According to DD-r²SCAN, the complex formed by a S dopant on an O site and an O-site vacancy in monoclinic HfO2 [P21/c, No. 14] (at O sites with 3 Hf neighbors (average 2.08 Å) and 3 Hf neighbors (average 2.08 Å), spin moment 0 μB in the 0 charge state and 1 μB in the -1 charge state, with the 0 charge state in a metastable structure) (remark: one charge is never the lowest (negative U); the host also self-traps holes; such values missed their lab check) has a vertical photoluminescence energy for hole capture at charge -1 of 4.89 eV.